gas-phase reaction Al(CH3CH(CH3)O)(CH3)2 + Si(OCH3)(OSiH3)3 → Al(OSi(OSiH3)3)(CH3)2 + CH3CH(CH3)OCH3, second reactant: a molecular model of a methoxy group; surface modeled: silica / ωB97X-D3(BJ) / internuclear separation of the reacting Al–O bond in the first reactant 1.70 Å / Al–O Mayer bond order in the first reactant (reacting bond) 1.14 / Hirshfeld atomic charge on aluminum in reactant 1 0.61 e / R_C–O (reacting bond in reactant 2) 1.42 Å / C-O Mayer BO (reacting bond, reactant 2) 0.87 / q(C) (Hirshfeld, second reactant) -0.02 e
cubic In2O3, aluminum-nitrogen pair (Al_In–N_O), ground-state structure at each charge state q / HSE06 (remark: the supercell may bias an open shell's anisotropy; not checked against measurements) / (dE_f/dε_∥)_min over orientations, (001) biaxial strain, tension positive, q = +2, EF = E_VBM -42 meV/% / maximum dE_f/dε over defect orientations for biaxial tensile strain in the (001) plane, q = +2, EF at the VBM 130 meV/% / strain sensitivity of the defect formation energy under [110] uniaxial tensile stress, signed minimum over orientations (q = +2, Fermi level at VBM) -60 meV/% / maximum strain derivative of the defect formation energy over orientations, uniaxial tension along [110], charge state +2, Fermi level at the VBM 67 meV/%